formula & symmetry & case & theory & remark & result \\
\hline
amorphous indium gallium zinc oxide with an atomic ratio of In:Ga:Zn = 2:1:1 & - & In atom (neighbours O at 2.10, 2.13, 2.17, 2.17 and 2.19 Å; nearest metal In at 3.16 Å; 2.13 Å from the defect) at an O vacancy (charge +1; the missing O was bonded to 3 In; nearest metals In at 1.8 Å, In at 2.1 Å, In at 2.3 Å, In at 3.1 Å and Ga at 3.3 Å) & LAK on r2SCAN geometries & not checked against measurements; a learned potential made the glass; it may ionize in a larger cell; the isotropic part lacks core polarization; this form is never the stable one in HSE06 & a$_{iso}$(¹¹⁵In) 617 MHz; smallest-magnitude principal value of the ¹¹⁵In hyperfine tensor 588 MHz; principal hyperfine parameter A$_{ii}$ of ¹¹⁵In (second largest in magnitude) 590 MHz; principal hyperfine parameter A$_{ii}$ of ¹¹⁵In (largest in magnitude) 672 MHz \\
monoclinic hafnium dioxide & P2$_1$/c, monoclinic & point defect Co$_{\mathrm{Hf}}$, M$_{tot}$ = 3 μ_B at q = +2, M$_{tot}$ = 2 μ_B at q = +1, metastable state at q = +2 & r²SCAN & the same atoms are lower as another defect; the spin is unsure; one charge would lose its carrier to a band; from an extrapolated curve; such values missed their lab check & reorganization energy in charge state +2, from the optimized geometry of charge state +1 0.54 eV; S (q = +2, from the q = +1 geometry) 15 \\
hydrogen-free a-SiOC containing 9 at.% carbon (Si$_{42}$C$_{10}$O$_{64}$ cell) & - & reaction Si-O + HF → Si-F + H-O of one molecule with one Si-O bond, via the lowest-energy TS located among the bonds studied & r2SCAN+rVV10 & barely checked against measurements; the glass is a bond-switching model; probably about 0.2 eV too low, to judge by coupled cluster on molecules & barrier height from the molecule's lowest-energy configuration adjacent to the bond 0.38 eV \\
MoP (molybdenum monophosphide) & P-6m2, hexagonal & freestanding 1.43 nm (0001) film, 9 atomic layers thick, Mo-terminated top and bottom, current in the [11-20] direction at 300 K & r²SCAN & not checked against measurements & width-normalised Sharvin conductance G$_{Sh}$/W 9.47 G₀/nm; area-normalized ballistic conductance 0.513 ×10¹⁵ S/m²; bulk-normalized ballistic conductance per area 0.855; relative conductivity σ/σ$_{bulk}$ (constant-τ approximation, same τ for both) 0.535 \\
reaction MoO2Br2(g) + 5/2 Si2H6(g) → MoSi2(s) + SiBr2(g) + 2 SiO(g) + 15/2 H2(g) & - & - & optB88-vdW//rev-vdW-DF2 & this method missed its lab check, putting depositions too far uphill & electronic energy change of the reaction, ΔE 1.46 eV; ΔG at 200 °C with each gas at 1 bar -2.70 eV; ΔG at 300 °C with each gas at 1 bar -3.48 eV; ΔG at 400 °C with each gas at 1 bar -4.27 eV \\
Si3Ge (P-4m2) with As on 6.25% of the Ge sites (7.5×10²⁰ cm⁻³) & - & ordered alloy, periodic array of neutral dopants, at the undoped r2SCAN lattice, no spin-orbit coupling & LAK on r2SCAN geometries & the same calculation in HSE06 missed its lab check & c-axis electron conductivity mass of the pristine host under equivalent rigid-band n-type doping 0.439 m0; conductivity effective mass perpendicular to c (pristine host, rigid-band model, same electron density) 0.465 m0 \\
clean Mo(110) surface & - & surface Mo atom (bonded to 10 Mo, and to Br of the adsorbate; level with the adsorbate-free surface's top heavy atom; one of 3 alike) beside reacted HBr (split into Br (on Mo) and H (on Mo)), surface coverage 0.89 nm⁻² & r2SCAN ΔSCF on r2SCAN+rVV10 geometries & other products may be lower & Mo 3d5/2 core-level binding energy relative to E$_F$ (calibrated against one experimental peak) 227.72 eV; XPS chemical shift of Mo 3d5/2 from the substrate component -0.17 eV; initial-state contribution to the Mo 3d5/2 core-level shift relative to the substrate peak -0.02 eV; final-state contribution to the Mo 3d5/2 core-level shift relative to the substrate peak -0.15 eV \\
GaN (gallium(III) nitride) & P6$_3$mc, hexagonal & N-site As at an a+c mixed threading dislocation (TMD), 1/3⟨11-23⟩ dislocation on (1-100), line parallel to [0001], energetically preferred core among those found, defect–defect distance along the line 10.4 Å & HSE06 on r2SCAN geometries & the same calculation in r2SCAN missed its lab check in Si; the core shifts or is rebuilt, so it depends on the defects' spacing; may not be converged with the cell's size & binding energy to the dislocation in charge state 0 (positive = attractive) 4.05 eV; binding energy to the dislocation in charge state +1 (positive = attractive) 5.02 eV \\
gaseous Ta(tBu)F4 & - & name: (tert-butyl)tetrafluorotantalum & binary-encounter-Bethe (BEB) theory on Hartree-Fock orbitals with an ωB97M-V threshold & not checked against measurements; Hartree-Fock's electronic state may differ from DFT's & total electron ionization cross section at 12 eV 0.212 Å²; total electron ionization cross section at 15 eV 0.736 Å²; total electron ionization cross section at 20 eV 3.17 Å²; total electron ionization cross section at 30 eV 8.60 Å²; total electron ionization cross section at 50 eV 14.0 Å²; total electron ionization cross section at 70 eV 15.9 Å² \\
gas-phase reaction SnCl3(NC4H8) → SnCl3 + NC4H8 & - & NC4H8: pyrrolidino & CCSD(T)//PBE0-D3(BJ) & not checked against measurements & enthalpy of bond dissociation at 298 K 252.9 kJ mol⁻¹ \\
an O vacancy near the interface of amorphous Al2O3 on amorphous In3GaZn2O8 & - & 5.2 Å into the amorphous Al2O3 from interface 1, at a site bonded to 4 Al & HSE & one site in one model & total spin moment in charge state +1 1 Bohr magnetons; shortest distance between Al atoms on opposite sides of the vacancy, charge state +1 2.92 angstrom; Hirshfeld spin on the main spin-bearing atom, Al, q = +1 0.33 Bohr magnetons \\
a-In-Ga-O (In:Ga = 2:1) containing an O_i defect & - & peroxide site, distances for charge 0: r(In–O_a) = 2.15, 2.15 Å, r(Ga–O_b) = 1.93 Å, r(In–O_b) = 2.30 Å & HISS & a learned potential made the glass; not checked against measurements, and a related check on crystals missed; one site in one model & (-2/0) charge transition level below the CBM 0.96 eV; (-2/0) charge transition level above the VBM 2.53 eV \\